1. Pt (platinum) [No. 225], interstitial Cl at the dislocation whose line lies at 60° to its 1/2⟨110⟩ Burgers vector, b = 1/2⟨110⟩, ξ ∥ ⟨110⟩, (111) glide plane, defect repeated periodically every 8.3 Å along the line: PBEsol Cl nearest-neighbour distance in bulk 2.13 Å, Löwdin charge of Cl in the bulk 0.34 e